Calculated properties

Q: What does r2SCAN, of the electrons alone, at long wavelengths give for Ag2BeSnS4 [#121]?
A: The refractive index anisotropy (Δn) is 0.060 and the real part of the refractive index is 2.586.

Q: What does linear response in r2SCAN give for ThRhSn [#189]?
A: The EPC constant λ calculated with r2SCAN is 0.20.

Task: estimate the derived from perturbation theory for the dielectric response (r2SCAN) result for SrBi2Te4 [#166].
Answer: greatest of the three principal refractive indices 3.91 and mean Born effective charge Z* of bismuth 4.82 e

Task: estimate the HSE06 result for Ba2GdCu3O6 [#123].
Answer: HSE06 IIR of the most intense line 1842 km/mol per formula unit, summed intensity of all IR-active modes per unit volume with the HSE06 hybrid functional 39.01 km/mol per Å³, strongest IR line intensity normalized to the sum of all IR intensities, calculated with HSE06 26 % and maximum phonon frequency ω_max at Γ (HSE06, no NAC) 636 cm⁻¹